First-principles data

PW91 gives substitutional arsenic on the tin site in tetragonal Mg6HgSn (P4/mmm) (1 of 4 replaced) (remark: doubtful: it includes the strain energy of another functional's geometry) a substitutional energy of -0.4 eV.

r2SCAN+D3(BJ) predicts that In substituting for Al (next to 8 Al, 1 Nb and 3 Ti) in TiNbAl6 (C2/m) (1 in 18) has a substitutional energy of 0.8 eV.